First-principles data

| formula | space group | case | method | remark | formation energy [eV] |
|---|---|---|---|---|---|
| TaWS2Se2 | P3m1, #156 | S_Se× (next to 3 W), vs. pure elements, 24 atoms/cell | PET-OMat-S (machine-learned potential) | doubtful: it includes the strain energy of another functional's geometry | -0.41 |
| CsLaS2 | R-3m, #166 | V_La×, +2% biaxial strain in the (0001) plane of the ordered structure, 28-atom supercell, referenced to the pure elements | DFT-PBEsol | - | 9.99 |
| AlBN2 | P3m1, #156 | V_N× (next to 1 Al and 3 B), vs. pure elements, 36 atoms/cell | optB86b-vdW | doubtful: it includes the strain energy of another functional's geometry | 5.05 |
| ordered Sn0.125Si0.375Ge0.5 | P-43m, #215 | Si_i×, vs. pure elements, 32 atoms/cell | BLYP | - | 3.99 |
| In2AlP3 | P3m1, #156 | V_In× (site 2 of 2), vs. pure elements, 24 atoms/cell | SevenNet-l3i5 (machine-learned potential) | - | 2.96 |
| ordered In0.5Ga0.5S0.5Se0.5 | - | V_Se× in a sheet, vs. pure elements, 36 atoms/cell | DFT (r2SCAN) | - | 3.27 |
| ordered InP0.25As0.75 | Cmm2, #35 | V_In× (site 4 of 4), vs. pure elements, 32 atoms/cell | PET-OMAD-S (machine-learned potential) | - | 3.51 |
| InGa3Se2S2 | P3m1 | neutral Ga-on-Se antisite (site 1 of 2), 32-atom cell, from the pure elements | MACE-MPA-0 (machine-learned potential) | doubtful: it includes the strain energy of another functional's geometry | 2.49 |
| Zr2TaC3 | P-3m1, #164 | V_Zr×, vs. pure elements, 24 atoms/cell | DFT (r2SCAN) | - | 7.87 |
| ordered W0.75Mo0.25S0.5Se1.5 | P3m1, #156 | S_Se× (site 3 of 6), vs. pure elements, 36 atoms/cell | DFT (LDA) | doubtful: it includes the strain energy of another functional's geometry | -0.63 |
| PtPd5Si3 | Amm2, #38 | Pt_Si× (next to 7 Pd and 2 Pt), vs. pure elements, 36 atoms/cell | DFT-PBEsol | - | 4.15 |
| ordered Ta0.5Nb0.5WSe4 | P-6m2, #187 | V_W×, vs. pure elements, 36 atoms/cell | SevenNet-l3i5 (machine-learned potential) | doubtful: it includes the strain energy of another functional's geometry | 2.98 |
| LiAlNi4Se8 | I-4m2, #119 | Se_Ni×, vs. pure elements, 28 atoms/cell | DFT (r2SCAN) | - | 2.01 |
| TiSnS3Se | P3m1, #156 | Sn_i×, vs. pure elements, 24 atoms/cell | MACE-MPA-0+D3(BJ) (machine-learned potential) | doubtful: the cells may differ in a second way, such as a distortion that only some of them made, so their differences needn't come from the stated change | -0.17 |
| ordered Sn0.25Si0.75O2 | C2, #5 | Si_i×, vs. pure elements, 24 atoms/cell | revPBE | doubtful: it includes the strain energy of another functional's geometry | 1.18 |
| HfZr3Ti2N6 | P-3m1, #164 | V_Zr× (site 1 of 2), vs. pure elements, 48 atoms/cell | SevenNet-0 (machine-learned potential) | - | 2.79 |
| WZ aluminum arsenide | - | Cu_i×, Al-rich environment, 36 atoms per supercell | rSCAN | doubtful: it includes the strain energy of another functional's geometry | 2.25 |
| wurtzite magnesium telluride | - | V_Te×, Te-rich environment, 36 atoms per supercell | MACE-MPA-0 (machine-learned potential) | - | 3.74 |
| ordered GaTe0.5Se0.25S0.25 | P3m1, #156 | V_Ga× (site 4 of 4), vs. pure elements, 32 atoms/cell | DFT (LDA) | doubtful: it includes the strain energy of another functional's geometry | 1.91 |
| Al2CTe | R3m, #160 | O_i×, vs. pure elements, 64 atoms/cell | DFT (r2SCAN) | doubtful: it includes the strain energy of another functional's geometry | -2.68 |
| ordered Hf0.25Zr0.75C | Pm-3m, #221 | Zr_Hf×, vs. pure elements, 32 atoms/cell | PW91 | doubtful: it includes the strain energy of another functional's geometry | 0.07 |
| naquite (iron monosilicide) | - | Si_Fe×, Si-rich environment, 32 atoms per supercell | MACE-MPA-0 (machine-learned potential) | - | 0.50 |
| SnSi3 | P-4m2 | neutral Sn-on-Si antisite (next to 4 Si), 32-atom cell, Sn-rich | DFT-PBEsol | - | 0.33 |
| ordered In0.2Ga0.8N | R3m, #160 | V_Ga× (site 4 of 4), vs. pure elements, 30 atoms/cell | RPBE | doubtful: it includes the strain energy of another functional's geometry | 6.51 |
| InGaO3 | R3c, #161 | V_Ga×, vs. pure elements, 40 atoms/cell | DFT (r2SCAN) | - | 9.63 |
| TaCuAl | Amm2, #38 | V_Ta× (next to 5 Al, 7 Cu and 4 Ta), vs. pure elements, 36 atoms/cell | MACE-MPA-0 (machine-learned potential) | - | 2.84 |
| niobium diselenide | P63/mmc, #194 | V_Se×, Nb-rich environment, 24 atoms per supercell | DFT (LDA) | doubtful: it includes the strain energy of another functional's geometry | 1.24 |
| Nb6AlSiC4 | P-6m2, #187 | V_Nb× (site 1 of 3), vs. pure elements, 48 atoms/cell | DFT-PBE | - | 3.61 |
| ScZr2C3 | I4/mmm | neutral C vacancy (next to 4 Sc and 2 Zr), 30-atom cell, from the pure elements | DFT (LDA) | - | -0.73 |
| ordered Sb2Se1.5Te1.5 | P-1, #2 | V_Te× (6-fold site), vs. pure elements, 30 atoms/cell | DFT-PBE | doubtful: it includes the strain energy of another functional's geometry | 1.59 |
| Ni4CuAl5 | P4/m, #83 | Al_Ni×, vs. pure elements, 30 atoms/cell | DFT (LDA) | doubtful: it includes the strain energy of another functional's geometry | 1.62 |
| ordered GaTe0.5Se0.5 | - | V_Ga× (next to 1 Ga and 3 Se) in a sheet, vs. pure elements, 36 atoms/cell | PET-OMat-S (machine-learned potential) | - | 1.85 |